Formula, Space group, Method, Mean atomic volume [A^3/atom]
C18H10Te2, P2_1/c, r2SCAN+D3(BJ), 11.5